We ran ωB97M-V//r2SCAN+rVV10 with a CCSD(T) cluster correction on the etch step (*O)2SiF2 + HCl(g) + H2O(g) → (*O)SiClF2 + *OH + H2O(g) (HCl breaking the Si-O back bond, with H2O as the proton's relay; once the site has reacted with 1 HF) on a-SiO$_2$ with 4.1 OH/nm² (four-coordinate silicon site, initial bond distances 1.57 and 1.58 Å to fluorine, 1.59 and 1.61 Å to oxygen, 1.45 nm² cell) (remark: not checked against measurements; a proton is already shared or passed in the adsorbed state; one patch of a glass that a learned potential made; one site of one small amorphous model; the surface is metastable, as it has a lower form) and found that its E$_{coads}$ of both molecules before reaction (negative if bound) is -0.97 eV.
We ran r2SCAN+rVV10 on the etch step (*N)Si(OH)3 + H2O(g) + H2O(g) → *NH + H2O(g) + Si(OH)4(g) (H2O breaking the last Si-N back bond, with a second H2O as the proton's relay; once the site has reacted with 2 H2O) on non-crystalline Si$_3$N$_4$ with surface concentrations [NH$_2$] = 4.3 nm⁻² and [NH] = 4.3 nm⁻² (Si site with initial Si-O bond lengths of 1.63, 1.64 and 1.64 Å and Si-N of 1.71 Å, cleavage of the 1.71 Å bond, 1.16 nm² surface cell) (remark: not checked against measurements; one patch of a glass that a learned potential made; one site of one small amorphous model; the surface is metastable, as it has a lower form) and found that its E$_{coads}$ (both molecules before reaction, negative when bound) is -1.33 eV.
We ran RPBE//r2SCAN+rVV10 on the etch step (*Ge)2(*GeH)Ge(SH) + H2O(g) + H2O(g) → (*Ge)2(*GeH)Ge(OH) + H2O(g) + H2S(g) (H2O replacing SH, with a second H2O as the proton's relay) on Ge(100)-(2×1) bearing one H and one SH per dimer, with the SH groups lined up along one side of the row (site Ge coordinated initially by S (2.26 Å) plus Ge (2.45, 2.46, 2.50 Å), 1.28 nm² surface cell) (remark: not checked against measurements) and found that its E$_{coads}$ of both molecules before reaction (negative if bound) is -0.17 eV, its overall reaction energy, separated reactants to separated products is 0.36 eV, its energy of the separated products relative to the separated reactants, at the most favourable site found is 0.31 eV, its energy of the adsorbed product state with respect to the separated reactants is 1.11 eV and its energy change on desorption of both gaseous products is -0.76 eV.